| compound | space group | system | functional | remark | mean electron mass [electron masses] |
|---|---|---|---|---|---|
| WMoBa₂O₈ | P2/c | superlattice, 2/2 stacking | rSCAN | - | 2.47 |
| Al₂Si₂SbP | Pm | superlattice, 1/1 stacking | HSE06 | - | 0.28 |
| Al2NbVO8 | Pmma | 2 + 2 superlattice | BLYP | doubtful | 3.66 |
| MgCd₂Se₂Te | Imm2 | - | MS2 | - | 0.14 |